Simulation summary

* surface-fluorinated α-Al2O3(0001), 15.3 F nm⁻², ligand transfer F* + AlCl(CH3)2 → CH3* + AlFCl(CH3), which hands CH3 to a top Al atom (originally bonded to 3 O and 3 F), periodic surface cell, 1.37 nm² in area: transition-state theory on RPBE//r²SCAN+rVV10 (remark: r2SCAN+rVV10 missed its lab check on barriers; a surface atom is also pulled from its site; the products lie above the transition state) log10(rate/s⁻¹) per free site, from the gas at 1 Torr and 150 °C -24.9, log10(rate/s⁻¹) per free site, from the gas at 1 Torr and 250 °C -20.1, log10(rate/s⁻¹) per free site, from the gas at 1 Torr and 350 °C -16.8
* a-Si3N4 (NH2 areal density = 4.3 nm⁻², NH areal density = 4.3 nm⁻²), etch step (*N)3Si(NH2) + H2O(g) → (*N)2Si(NH2)(OH) + *NH (H2O breaking the Si-N back bond), reacting Si initially has N nearest neighbors at 1.72, 1.75, 1.77 and 1.77 Å and loses its bond to the one at 1.77 Å, 1.16 nm² cell: transition-state theory on RPBE//r²SCAN+rVV10 (remark: r2SCAN+rVV10 missed its lab check on barriers; a lower path may exist; its edge-sharing tetrahedra may be unusually reactive; one patch of a glass that a learned potential made; one site of one small amorphous model; the surface is metastable, as it has a lower form) log10(r/s⁻¹) for barrier crossing per vacant site from the gas at 1 Torr and 25 °C -36.4, log10(r/s⁻¹) for barrier crossing per vacant site from the gas at 1 Torr and 250 °C -20.2, log10(r/s⁻¹) for barrier crossing per vacant site from the gas at 1 Torr and 600 °C -11.5, log10(k/s⁻¹) for barrier crossing from the adsorbed state at 25 °C -27.8
* SiO2(101) surface (α-cristobalite) bearing 4.9 OH/nm² as single silanols, reaction O-SiHCl2* + NH3 → O-SiHCl(NH2)* + HCl (co-reactant's ligand exchange; following O-H* + SiHCl3 → O-SiHCl2* + HCl; the grafted Si is bonded to one O of the surface), slab model with a 1.63 nm² lateral cell: transition-state theory on r²SCAN+rVV10 (remark: this method missed its lab check on barriers; the products lie above the transition state) log10(rate/s⁻¹) per free site from the gas at 1 Torr, 100 °C 2.9, log10(rate/s⁻¹) per free site from the gas at 1 Torr, 200 °C 2.4, log10(rate/s⁻¹) per free site from the gas at 1 Torr, 300 °C 2.2, log10(rate/s⁻¹) per free site from the gas at 1 Torr, 400 °C 2.0, log10(k/s⁻¹) from the adsorbed state at 100 °C 5.7, log10(k/s⁻¹) from the adsorbed state at 200 °C 7.1
* adsorbate-free m-HfO2(-111), ligand transfer O* + CF4 → O-CF3* + F*, which hands F to a top Hf atom (originally bonded to 6 O), periodic surface cell, 1.31 nm² in area: transition-state theory on HSE06-D3(BJ)//r²SCAN+rVV10 (remark: not checked against measurements) log10(rate/s⁻¹) per free site, from the gas at 1 Torr and 150 °C -21.8, log10(rate/s⁻¹) per free site, from the gas at 1 Torr and 250 °C -17.2, log10(rate/s⁻¹) per free site, from the gas at 1 Torr and 350 °C -14.0, log10(k/s⁻¹) from the adsorbed state at 150 °C -14.2, log10(k/s⁻¹) from the adsorbed state at 250 °C -9.2, log10(k/s⁻¹) from the adsorbed state at 350 °C -5.7
* H-terminated Si(001)-(2×1) under +1.5% in-plane strain, reaction PH3(g) + H* → PH2* + H2(g) (exchange with a surface group; the two bonds swap partners) at a surface Si atom, slab model with a 2.44 nm² lateral cell: transition-state theory on ωB97M-V//r²SCAN+rVV10 with a CCSD(T) cluster correction (remark: not checked against measurements) log10(rate/s⁻¹) per free site from the gas at 1 Torr, 400 °C -14.2, log10(rate/s⁻¹) per free site from the gas at 1 Torr, 600 °C -10.2, log10(rate/s⁻¹) per free site from the gas at 1 Torr, 800 °C -7.7, log10(rate/s⁻¹) per free site from the gas at 1 Torr, 1000 °C -5.9, log10(k/s⁻¹) from the adsorbed state at 400 °C -6.7, log10(k/s⁻¹) from the adsorbed state at 600 °C -2.4
* Si0.5Ge0.5(100)-(2×1), with one H on each dimer atom, etch step (*Ge)SiF3 + HF(g) → *GeH + SiF4(g) (HF breaking the last Si-Ge back bond; once the site has reacted with 2 HF), Si site with initial d(Si–F) = 1.58, 1.59, 1.59 Å and d(Si–Ge) = 2.37 Å, 1.22 nm² supercell: transition-state theory on HSE06-D3(BJ)//r²SCAN+rVV10 (remark: r2SCAN+rVV10 missed its lab check on barriers; one random arrangement of the alloy) log10(rate/s⁻¹) per free site, from the gas at 1 Torr and 25 °C -19.3, log10(rate/s⁻¹) per free site, from the gas at 1 Torr and 250 °C -9.9, log10(rate/s⁻¹) per free site, from the gas at 1 Torr and 600 °C -4.8, log10(k/s⁻¹) from the adsorbed state at 25 °C -13.2, log10(k/s⁻¹) from the adsorbed state at 250 °C -2.5
* 4H-polytype SiC, (0001) surface with bilayer steps, remaining dangling bonds terminated by H, reaction C2H4(g) → C2H4* (addition to dangling bonds; one C atom bonds to the bare site) at a bare C atom at a step's edge, H* on an C next to the site, 2.62 nm² cell: transition-state theory on ωB97M-V//r²SCAN+rVV10 with a CCSD(T) cluster correction (remark: r2SCAN+rVV10 missed its lab check on barriers) log10(rate/s⁻¹) per free site from the gas at 1 Torr, 1100 °C 1.6, log10(rate/s⁻¹) per free site from the gas at 1 Torr, 1350 °C 1.8, log10(rate/s⁻¹) per free site from the gas at 1 Torr, 1600 °C 2.0
* bare Si0.25Ge0.75(001)-2×1 surface, epitaxially strained to silicon (−3.0%), reaction SiH3CH3(g) → SiH2CH3* + H* (dissociative adsorption) at the two atoms of one dimer (bare Si and bare Si), slab model with a 2.36 nm² lateral cell: transition-state theory on rev-vdW-DF2//r²SCAN+rVV10 (remark: r2SCAN+rVV10 missed its lab check on barriers; one random arrangement of the alloy) log10(rate/s⁻¹) per free site from the gas at 1 Torr, 300 °C 1.5, log10(rate/s⁻¹) per free site from the gas at 1 Torr, 400 °C 1.6, log10(rate/s⁻¹) per free site from the gas at 1 Torr, 500 °C 1.6, log10(k/s⁻¹) from the adsorbed state at 300 °C 8.8, log10(k/s⁻¹) from the adsorbed state at 400 °C 9.3, log10(k/s⁻¹) from the adsorbed state at 500 °C 9.7